Relaxed structures from a DFT study of SiH3CH3 adsorbed on Co/Si-terminated CoSi(100) precovered with 4.3 PF3 per nm²

They can include metastable forms and reference structures, such as a clean host or a free molecule. Learned potentials proposed many of the starting structures, and made any amorphous part.

A slab (CCo48F15H6P5Si49), relaxed in rev-vdW-DF2 with the first 48 atoms held:
124
Lattice="12.4992 0 0 -3.1248 9.3744 0 0 0 27.5" pbc="T T F"
Co 0 2.219 6
Co 6.25 2.219 6
Co 3.125 5.344 6
Co 9.374 5.344 6
Co 0 8.469 6
Co 6.25 8.469 6
Si 0.983 0 6.055
Si 7.232 0 6.055
Si 4.107 3.125 6.055
Si 10.357 3.125 6.055
Si 0.983 6.25 6.055
Si 7.232 6.25 6.055
Si 4.687 0.58 6.874
Si 10.937 0.58 6.874
Co 2.468 1.562 6.929
Co 8.718 1.562 6.929
Si 1.562 3.704 6.874
Si 7.812 3.704 6.874
Co -0.657 4.687 6.929
Co 5.593 4.687 6.929
Si -1.562 6.829 6.874
Si 4.687 6.829 6.874
Co 2.468 7.812 6.929
Co 8.718 7.812 6.929
Co 4.687 2.468 8.21
Co 10.937 2.468 8.21
Co 1.562 5.593 8.21
Co 7.812 5.593 8.21
Co -1.562 8.718 8.21
Co 4.687 8.718 8.21
Si 0.58 1.562 8.264
Si 6.829 1.562 8.264
Si 3.704 4.687 8.264
Si 9.954 4.687 8.264
Si 0.58 7.812 8.264
Si 6.829 7.812 8.264
Co 5.344 0 9.138
Co 11.594 0 9.138
Si 3.125 0.983 9.084
Si 9.374 0.983 9.084
Co 2.219 3.125 9.138
Co 8.469 3.125 9.138
Si 0 4.107 9.084
Si 6.25 4.107 9.084
Co -0.906 6.25 9.138
Co 5.344 6.25 9.138
Si 3.125 7.232 9.084
Si 9.374 7.232 9.084
Co 0.017 2.217 10.419
Co 6.259 2.225 10.424
Co 3.14 5.344 10.419
Co 9.387 5.344 10.421
Co 0.014 8.471 10.424
Co 6.267 8.469 10.416
Si 0.987 0.006 10.491
Si 7.237 0.01 10.482
Si 4.111 3.138 10.5
Si 10.362 3.127 10.491
Si 0.99 6.25 10.492
Si 7.234 6.249 10.49
Si 4.708 0.578 11.29
Si 10.958 0.56 11.295
Co 2.464 1.561 11.347
Co 8.71 1.572 11.336
Si 1.583 3.682 11.301
Si 7.819 3.696 11.3
Co -0.663 4.688 11.339
Si -1.542 6.817 11.289
Si 4.693 6.814 11.294
Co 2.459 7.817 11.343
Co 8.718 7.806 11.34
Co 5.583 4.696 11.36
Co 10.982 2.426 12.598
Co 4.725 2.457 12.614
Co 1.608 5.548 12.598
Co 7.852 5.566 12.601
Co -1.527 8.688 12.602
Co 4.724 8.699 12.575
Si 6.84 7.747 12.835
Si 0.586 1.47 12.906
Si 6.843 1.514 12.871
Si 3.722 4.618 12.938
Si 9.974 4.617 12.868
Si 0.601 7.739 12.86
Si 3.216 0.862 13.407
Si 9.432 0.884 13.409
Si 0.065 4.003 13.418
Si 3.191 7.138 13.432
Si 9.465 7.107 13.416
Si 6.315 4.045 13.472
Co 2.214 2.959 13.577
Co 8.488 3.011 13.559
Co -0.877 6.127 13.553
Co 5.338 6.178 13.554
Co 8.457 9.205 13.574
Co 2.243 9.257 13.553
H 5.476 7.03 14.792
P 5.681 0.158 15.572
P 2.212 2.844 15.636
P 8.876 3.21 15.579
P -0.518 6.387 15.572
P 8.383 9.104 15.638
H 5.84 4.16 15.946
Si 5.679 5.665 15.874
F 10.317 2.824 16.11
F 0.964 6.166 16.09
F 4.022 9.323 16.131
F 5.419 1.592 16.184
F 8.814 4.652 16.215
F -0.746 7.822 16.19
F 2.398 1.438 16.349
H 6.992 6.191 16.327
F 6.956 9.122 16.339
F 8.947 7.84 16.413
F 12.192 0.822 16.544
F 0.942 3.314 16.454
F 3.292 3.617 16.492
F 8.05 2.467 16.697
F -1.234 5.561 16.703
H 3.343 6.161 16.695
F 1.808 8.712 16.691
C 4.363 6.221 17.093
H 4.569 7.265 17.37
H 4.415 5.602 18

A slab (CCo48F15H6P5Si49), relaxed in rev-vdW-DF2 with the first 48 atoms held:
124
Lattice="12.4992 0 0 -3.1248 9.3744 0 0 0 27.5" pbc="T T F"
Co 0 2.219 6
Co 6.25 2.219 6
Co 3.125 5.344 6
Co 9.374 5.344 6
Co 0 8.469 6
Co 6.25 8.469 6
Si 0.983 0 6.055
Si 7.232 0 6.055
Si 4.107 3.125 6.055
Si 10.357 3.125 6.055
Si 0.983 6.25 6.055
Si 7.232 6.25 6.055
Si 4.687 0.58 6.874
Si 10.937 0.58 6.874
Co 2.468 1.562 6.929
Co 8.718 1.562 6.929
Si 1.562 3.704 6.874
Si 7.812 3.704 6.874
Co -0.657 4.687 6.929
Co 5.593 4.687 6.929
Si -1.562 6.829 6.874
Si 4.687 6.829 6.874
Co 2.468 7.812 6.929
Co 8.718 7.812 6.929
Co 4.687 2.468 8.21
Co 10.937 2.468 8.21
Co 1.562 5.593 8.21
Co 7.812 5.593 8.21
Co -1.562 8.718 8.21
Co 4.687 8.718 8.21
Si 0.58 1.562 8.264
Si 6.829 1.562 8.264
Si 3.704 4.687 8.264
Si 9.954 4.687 8.264
Si 0.58 7.812 8.264
Si 6.829 7.812 8.264
Co 5.344 0 9.138
Co 11.594 0 9.138
Si 3.125 0.983 9.084
Si 9.374 0.983 9.084
Co 2.219 3.125 9.138
Co 8.469 3.125 9.138
Si 0 4.107 9.084
Si 6.25 4.107 9.084
Co -0.906 6.25 9.138
Co 5.344 6.25 9.138
Si 3.125 7.232 9.084
Si 9.374 7.232 9.084
Co 0.013 2.219 10.418
Co 6.263 2.22 10.424
Co 3.143 5.343 10.417
Co 9.388 5.344 10.423
Co 0.016 8.472 10.421
Co 6.265 8.471 10.421
Si 0.985 0.01 10.487
Si 7.239 0.007 10.493
Si 4.112 3.128 10.493
Si 10.362 3.127 10.493
Si 0.991 6.251 10.483
Si 7.236 6.256 10.49
Si 4.711 0.564 11.305
Si 10.951 0.562 11.302
Co 2.459 1.568 11.341
Si 1.576 3.688 11.295
Si 7.828 3.69 11.297
Co -0.662 4.695 11.341
Co 5.59 4.685 11.347
Si -1.546 6.823 11.287
Si 4.71 6.811 11.295
Co 2.469 7.809 11.331
Co 8.711 7.813 11.344
Co 8.71 1.567 11.353
Co 4.724 2.441 12.604
Co 10.981 2.435 12.601
Co 1.608 5.561 12.588
Co 7.851 5.568 12.596
Co -1.528 8.699 12.591
Co 4.729 8.683 12.601
Si 0.594 7.754 12.827
Si 0.59 1.492 12.89
Si 6.846 1.485 12.905
Si 3.72 4.61 12.887
Si 9.977 4.627 12.86
Si 6.842 7.738 12.893
Si 3.194 0.885 13.416
Si 9.441 0.89 13.44
Si 0.063 4.021 13.424
Si 6.336 3.995 13.429
Si 3.2 7.124 13.405
Si 9.461 7.122 13.417
Co 2.213 2.998 13.563
Co 8.498 3.019 13.57
Co 5.355 6.102 13.565
Co -0.877 6.15 13.553
Co 2.216 9.23 13.557
Co 8.475 9.229 13.571
H 1.865 8.833 15.011
P 2.285 3.125 15.621
P 8.863 3.387 15.574
P 5.419 6.232 15.623
P -0.497 6.51 15.553
P 8.634 9.268 15.632
H 5.685 1.945 15.833
H 7.421 0.192 15.879
Si 5.959 0.481 15.91
F 10.338 3.197 16.113
F 8.635 4.862 16.102
F 0.978 6.29 16.096
F -0.663 7.998 16.083
F 0.363 0.803 16.304
F 3.146 4.264 16.299
F 6.443 7.219 16.312
F 0.961 3.395 16.447
F 4.143 6.735 16.422
F 8.982 7.954 16.447
F 10.543 0.377 16.522
F 2.848 1.934 16.504
F 5.749 4.973 16.523
F -1.251 5.796 16.736
F 8.131 2.65 16.765
C 2.123 9.191 17.517
H 4.17 0.008 17.594
H 2.299 8.112 17.618
H 5.752 0.331 18.351

A slab (CCo48F15H6P5Si49), relaxed in rev-vdW-DF2 with the first 48 atoms held:
124
Lattice="12.4992 0 0 -3.1248 9.3744 0 0 0 27.5" pbc="T T F"
Co 0 2.219 6
Co 6.25 2.219 6
Co 3.125 5.344 6
Co 9.374 5.344 6
Co 0 8.469 6
Co 6.25 8.469 6
Si 0.983 0 6.055
Si 7.232 0 6.055
Si 4.107 3.125 6.055
Si 10.357 3.125 6.055
Si 0.983 6.25 6.055
Si 7.232 6.25 6.055
Si 4.687 0.58 6.874
Si 10.937 0.58 6.874
Co 2.468 1.562 6.929
Co 8.718 1.562 6.929
Si 1.562 3.704 6.874
Si 7.812 3.704 6.874
Co -0.657 4.687 6.929
Co 5.593 4.687 6.929
Si -1.562 6.829 6.874
Si 4.687 6.829 6.874
Co 2.468 7.812 6.929
Co 8.718 7.812 6.929
Co 4.687 2.468 8.21
Co 10.937 2.468 8.21
Co 1.562 5.593 8.21
Co 7.812 5.593 8.21
Co -1.562 8.718 8.21
Co 4.687 8.718 8.21
Si 0.58 1.562 8.264
Si 6.829 1.562 8.264
Si 3.704 4.687 8.264
Si 9.954 4.687 8.264
Si 0.58 7.812 8.264
Si 6.829 7.812 8.264
Co 5.344 0 9.138
Co 11.594 0 9.138
Si 3.125 0.983 9.084
Si 9.374 0.983 9.084
Co 2.219 3.125 9.138
Co 8.469 3.125 9.138
Si 0 4.107 9.084
Si 6.25 4.107 9.084
Co -0.906 6.25 9.138
Co 5.344 6.25 9.138
Si 3.125 7.232 9.084
Si 9.374 7.232 9.084
Co 0.016 2.22 10.422
Co 6.266 2.22 10.419
Co 3.14 5.344 10.418
Co 9.389 5.346 10.423
Co 0.008 8.471 10.421
Co 6.267 8.469 10.421
Si 0.984 0.01 10.498
Si 7.239 0.003 10.491
Si 4.112 3.128 10.484
Si 10.366 3.125 10.494
Si 0.987 6.256 10.485
Si 7.237 6.258 10.491
Si 4.698 0.569 11.291
Si 10.958 0.559 11.306
Co 2.462 1.565 11.345
Co 8.714 1.565 11.341
Si 1.577 3.685 11.305
Si 7.834 3.694 11.288
Co -0.663 4.688 11.347
Co 5.591 4.686 11.335
Si -1.543 6.82 11.292
Si 4.706 6.813 11.295
Co 2.459 7.822 11.335
Co 8.71 7.813 11.349
Co 4.733 2.441 12.588
Co 10.984 2.427 12.607
Co 1.6 5.578 12.587
Co 7.848 5.566 12.601
Co -1.529 8.696 12.608
Co 4.73 8.68 12.604
Si 3.713 4.62 12.846
Si 0.598 1.487 12.935
Si 6.848 1.488 12.872
Si 9.974 4.611 12.875
Si 6.837 7.726 12.909
Si 0.589 7.752 12.874
Si 3.197 0.899 13.429
Si 9.437 0.886 13.419
Si 0.087 4.006 13.428
Si 6.335 3.988 13.402
Si 3.179 7.14 13.408
Si 9.464 7.113 13.41
Co 2.238 3.016 13.545
Co 8.484 3.002 13.553
Co -0.887 6.121 13.557
Co 5.329 6.086 13.569
Co 8.46 9.212 13.597
Co 2.225 9.259 13.556
H 2.715 3.566 14.922
P 5.593 0.099 15.592
P 8.716 3.234 15.591
P 5.173 5.935 15.619
P -0.644 6.332 15.593
P 8.318 9.036 15.656
H 2.191 1.123 16.041
Si 1.876 2.582 15.976
H 0.408 2.831 16.05
F 5.305 1.521 16.23
F 10.133 2.954 16.235
F 8.464 4.669 16.207
F 0.783 6.053 16.221
F -0.902 7.755 16.236
F 3.895 9.224 16.223
F 5.478 4.544 16.331
F 3.736 6.155 16.271
F 8.551 7.611 16.316
F 6.917 9.357 16.328
F 7.864 2.426 16.641
F -1.471 5.5 16.645
F 5.97 6.836 16.633
F 1.646 8.635 16.644
F 12.317 0.463 16.7
H 3.741 3.213 17.526
C 2.655 3.363 17.495
H 2.438 4.436 17.562
H 2.21 2.861 18.368

A slab (CCo48F15H6P5Si49), relaxed in rev-vdW-DF2 with the first 48 atoms held:
124
Lattice="12.4992 0 0 -3.1248 9.3744 0 0 0 27.5" pbc="T T F"
Co 0 2.219 6
Co 6.25 2.219 6
Co 3.125 5.344 6
Co 9.374 5.344 6
Co 0 8.469 6
Co 6.25 8.469 6
Si 0.983 0 6.055
Si 7.232 0 6.055
Si 4.107 3.125 6.055
Si 10.357 3.125 6.055
Si 0.983 6.25 6.055
Si 7.232 6.25 6.055
Si 4.687 0.58 6.874
Si 10.937 0.58 6.874
Co 2.468 1.562 6.929
Co 8.718 1.562 6.929
Si 1.562 3.704 6.874
Si 7.812 3.704 6.874
Co -0.657 4.687 6.929
Co 5.593 4.687 6.929
Si -1.562 6.829 6.874
Si 4.687 6.829 6.874
Co 2.468 7.812 6.929
Co 8.718 7.812 6.929
Co 4.687 2.468 8.21
Co 10.937 2.468 8.21
Co 1.562 5.593 8.21
Co 7.812 5.593 8.21
Co -1.562 8.718 8.21
Co 4.687 8.718 8.21
Si 0.58 1.562 8.264
Si 6.829 1.562 8.264
Si 3.704 4.687 8.264
Si 9.954 4.687 8.264
Si 0.58 7.812 8.264
Si 6.829 7.812 8.264
Co 5.344 0 9.138
Co 11.594 0 9.138
Si 3.125 0.983 9.084
Si 9.374 0.983 9.084
Co 2.219 3.125 9.138
Co 8.469 3.125 9.138
Si 0 4.107 9.084
Si 6.25 4.107 9.084
Co -0.906 6.25 9.138
Co 5.344 6.25 9.138
Si 3.125 7.232 9.084
Si 9.374 7.232 9.084
Co 0.016 2.217 10.419
Co 6.262 2.223 10.422
Co 3.144 5.343 10.42
Co 9.386 5.346 10.424
Co 0.011 8.472 10.422
Co 6.267 8.467 10.419
Si 0.984 0.007 10.492
Si 7.24 0.006 10.485
Si 4.112 3.133 10.491
Si 10.363 3.128 10.491
Si 0.99 6.252 10.486
Si 7.235 6.253 10.492
Si 4.703 0.577 11.288
Si 10.956 0.557 11.299
Co 2.461 1.564 11.347
Co 8.713 1.569 11.339
Si 1.578 3.685 11.297
Si 7.826 3.695 11.299
Co -0.662 4.691 11.34
Co 5.592 4.686 11.349
Si -1.545 6.819 11.291
Si 4.706 6.81 11.303
Co 2.46 7.822 11.332
Co 8.711 7.807 11.352
Co 4.725 2.449 12.601
Co 10.983 2.428 12.596
Co 1.606 5.558 12.591
Co 7.846 5.568 12.606
Co -1.529 8.693 12.6
Co 4.728 8.694 12.588
Si 0.598 7.752 12.849
Si 0.589 1.48 12.901
Si 6.848 1.512 12.863
Si 3.713 4.609 12.878
Si 9.976 4.623 12.865
Si 6.83 7.73 12.89
Si 3.207 0.873 13.42
Si 9.439 0.88 13.415
Si 0.067 4.01 13.421
Si 3.177 7.145 13.407
Si 9.464 7.113 13.425
Si 6.328 4.018 13.453
Co 2.218 2.979 13.57
Co 8.501 3.01 13.563
Co -0.873 6.137 13.555
Co 5.315 6.117 13.562
Co 8.468 9.216 13.577
Co 2.238 9.27 13.551
H 4.811 6.504 14.975
P 5.719 0.194 15.561
P 2.315 3.042 15.63
P 8.937 3.218 15.574
P -0.48 6.449 15.561
P 8.496 9.223 15.642
Si 5.924 5.853 16.006
H 7.249 6.505 15.954
F 5.549 1.657 16.141
F 10.411 2.897 16.057
H 6.072 4.372 16.147
F 1.009 6.247 16.07
F -0.694 7.904 16.141
F 4.059 9.295 16.1
F 8.838 4.65 16.237
F 3.355 4.016 16.332
F -0.097 0.977 16.423
F 7.121 9.338 16.432
F 2.675 1.748 16.469
F 1.052 3.475 16.478
F 9.076 8.003 16.474
F 8.184 2.428 16.713
F -1.188 5.659 16.724
F 1.83 8.818 16.718
H 3.899 6.217 17.455
C 4.961 6.494 17.489
H 5.04 7.587 17.549
H 5.402 6.061 18.399

A slab (CCo48F15H6P5Si49), relaxed in rev-vdW-DF2 with the first 48 atoms held:
124
Lattice="12.4992 0 0 -3.1248 9.3744 0 0 0 27.5" pbc="T T F"
Co 0 2.219 6
Co 6.25 2.219 6
Co 3.125 5.344 6
Co 9.374 5.344 6
Co 0 8.469 6
Co 6.25 8.469 6
Si 0.983 0 6.055
Si 7.232 0 6.055
Si 4.107 3.125 6.055
Si 10.357 3.125 6.055
Si 0.983 6.25 6.055
Si 7.232 6.25 6.055
Si 4.687 0.58 6.874
Si 10.937 0.58 6.874
Co 2.468 1.562 6.929
Co 8.718 1.562 6.929
Si 1.562 3.704 6.874
Si 7.812 3.704 6.874
Co -0.657 4.687 6.929
Co 5.593 4.687 6.929
Si -1.562 6.829 6.874
Si 4.687 6.829 6.874
Co 2.468 7.812 6.929
Co 8.718 7.812 6.929
Co 4.687 2.468 8.21
Co 10.937 2.468 8.21
Co 1.562 5.593 8.21
Co 7.812 5.593 8.21
Co -1.562 8.718 8.21
Co 4.687 8.718 8.21
Si 0.58 1.562 8.264
Si 6.829 1.562 8.264
Si 3.704 4.687 8.264
Si 9.954 4.687 8.264
Si 0.58 7.812 8.264
Si 6.829 7.812 8.264
Co 5.344 0 9.138
Co 11.594 0 9.138
Si 3.125 0.983 9.084
Si 9.374 0.983 9.084
Co 2.219 3.125 9.138
Co 8.469 3.125 9.138
Si 0 4.107 9.084
Si 6.25 4.107 9.084
Co -0.906 6.25 9.138
Co 5.344 6.25 9.138
Si 3.125 7.232 9.084
Si 9.374 7.232 9.084
Co 0.015 2.223 10.418
Co 6.268 2.22 10.418
Co 3.137 5.343 10.421
Co 9.39 5.345 10.424
Co 0.01 8.467 10.42
Co 6.266 8.471 10.419
Si 0.982 0.01 10.494
Si 7.24 0.004 10.491
Si 4.11 3.129 10.482
Si 10.369 3.128 10.498
Si 0.986 6.251 10.49
Si 7.236 6.259 10.489
Si 4.696 0.568 11.288
Si 10.958 0.567 11.303
Co 2.459 1.561 11.342
Co 8.719 1.57 11.338
Si 1.573 3.681 11.31
Si 7.834 3.697 11.288
Co 5.59 4.689 11.335
Si -1.546 6.816 11.293
Si 4.703 6.816 11.296
Co 2.46 7.82 11.337
Co 8.705 7.815 11.345
Co -0.659 4.685 11.361
Co 4.731 2.441 12.577
Co 10.999 2.435 12.617
Co 1.598 5.571 12.6
Co 7.847 5.568 12.598
Co -1.534 8.69 12.596
Co 4.727 8.681 12.603
Si 3.71 4.629 12.827
Si 0.61 1.49 12.948
Si 6.85 1.498 12.855
Si 9.978 4.618 12.878
Si 6.832 7.727 12.905
Si 0.592 7.753 12.858
Si 3.196 0.878 13.431
Si 9.433 0.893 13.414
Si 6.335 3.993 13.406
Si 3.175 7.144 13.424
Si 9.447 7.121 13.413
Si 0.101 4.01 13.472
Co 2.23 9.271 13.549
Co 2.276 2.992 13.554
Co 8.486 3.012 13.557
Co -0.889 6.14 13.564
Co 5.325 6.089 13.572
Co 8.455 9.225 13.577
H 3.152 3.193 14.773
P 5.657 0.231 15.562
P 8.762 3.316 15.583
P 5.268 6.005 15.636
P -0.685 6.554 15.577
P 8.35 9.24 15.638
Si 1.82 3.334 15.894
H 0.317 3.485 15.951
F 5.445 1.711 16.086
F -0.972 8.043 16.051
F 10.212 3.132 16.187
F 8.468 4.763 16.151
F 3.966 9.364 16.174
F 10.058 0.085 16.32
H 2.341 4.654 16.337
F 0.725 6.41 16.266
F 5.284 4.591 16.363
F 4.016 6.589 16.414
F -0.248 0.955 16.479
F 6.38 6.688 16.518
F 8.786 7.987 16.496
F 7.988 2.516 16.695
F -1.529 5.829 16.692
F 1.703 8.889 16.695
H 2.297 1.01 16.764
C 2.381 2.039 17.133
H 3.43 2.236 17.395
H 1.772 2.126 18.044

A slab (CCo48F15H6P5Si49), relaxed in rev-vdW-DF2 with the first 48 atoms held:
124
Lattice="12.4992 0 0 -3.1248 9.3744 0 0 0 27.5" pbc="T T F"
Co 0 2.219 6
Co 6.25 2.219 6
Co 3.125 5.344 6
Co 9.374 5.344 6
Co 0 8.469 6
Co 6.25 8.469 6
Si 0.983 0 6.055
Si 7.232 0 6.055
Si 4.107 3.125 6.055
Si 10.357 3.125 6.055
Si 0.983 6.25 6.055
Si 7.232 6.25 6.055
Si 4.687 0.58 6.874
Si 10.937 0.58 6.874
Co 2.468 1.562 6.929
Co 8.718 1.562 6.929
Si 1.562 3.704 6.874
Si 7.812 3.704 6.874
Co -0.657 4.687 6.929
Co 5.593 4.687 6.929
Si -1.562 6.829 6.874
Si 4.687 6.829 6.874
Co 2.468 7.812 6.929
Co 8.718 7.812 6.929
Co 4.687 2.468 8.21
Co 10.937 2.468 8.21
Co 1.562 5.593 8.21
Co 7.812 5.593 8.21
Co -1.562 8.718 8.21
Co 4.687 8.718 8.21
Si 0.58 1.562 8.264
Si 6.829 1.562 8.264
Si 3.704 4.687 8.264
Si 9.954 4.687 8.264
Si 0.58 7.812 8.264
Si 6.829 7.812 8.264
Co 5.344 0 9.138
Co 11.594 0 9.138
Si 3.125 0.983 9.084
Si 9.374 0.983 9.084
Co 2.219 3.125 9.138
Co 8.469 3.125 9.138
Si 0 4.107 9.084
Si 6.25 4.107 9.084
Co -0.906 6.25 9.138
Co 5.344 6.25 9.138
Si 3.125 7.232 9.084
Si 9.374 7.232 9.084
Co 0.015 2.218 10.418
Co 6.262 2.217 10.419
Co 3.146 5.347 10.428
Co 9.39 5.346 10.42
Co 0.014 8.472 10.422
Co 6.263 8.463 10.423
Si 0.987 0.009 10.49
Si 7.237 0.002 10.49
Si 4.11 3.133 10.488
Si 10.364 3.127 10.489
Si 0.991 6.256 10.488
Si 7.237 6.25 10.485
Si 4.702 0.574 11.292
Si 10.955 0.561 11.296
Co 2.458 1.566 11.346
Co 8.713 1.569 11.336
Si 1.575 3.687 11.298
Si 7.829 3.694 11.293
Co -0.665 4.691 11.338
Co 5.6 4.677 11.332
Si -1.542 6.821 11.289
Si 4.703 6.806 11.321
Co 2.463 7.82 11.349
Co 8.716 7.81 11.339
Co 10.982 2.431 12.598
Co 4.721 2.451 12.594
Co 1.599 5.561 12.591
Co 7.856 5.571 12.595
Co -1.527 8.696 12.598
Co 4.725 8.704 12.602
Si 6.834 7.737 12.841
Si 0.587 1.482 12.901
Si 6.845 1.512 12.861
Si 3.714 4.625 12.874
Si 9.977 4.62 12.863
Si 0.601 7.751 12.86
Si 3.2 0.883 13.422
Si 9.436 0.886 13.416
Si 0.064 4.016 13.422
Si 6.331 4.01 13.423
Si 3.188 7.148 13.444
Si 9.459 7.117 13.412
Co 5.322 6.131 13.525
Co 2.216 2.989 13.565
Co 8.497 3.01 13.558
Co -0.882 6.139 13.553
Co 8.462 9.219 13.57
Co 2.228 9.28 13.558
H 5.063 5.849 15.367
P 5.633 0.22 15.58
P 2.303 3.116 15.623
P 8.835 3.256 15.581
P -0.591 6.469 15.572
P 8.459 9.202 15.633
H 6.822 6.293 15.725
H 5.553 7.577 15.797
C 5.773 6.515 15.948
F 5.54 1.709 16.112
F 10.313 3.089 16.12
F -0.88 7.923 16.128
F 8.535 4.675 16.227
F 0.868 6.304 16.164
F 3.907 9.228 16.232
F 3.269 4.187 16.289
F 10.249 0.191 16.418
F 0.057 0.769 16.446
F 1.003 3.486 16.447
F 8.761 7.864 16.438
F 2.741 1.881 16.509
F 8.126 2.393 16.692
F -1.356 5.676 16.696
F 1.608 8.938 16.692
Si 5.435 6.062 17.76
H 5.705 4.612 17.969
H 4.019 6.375 18.102
H 6.352 6.877 18.606
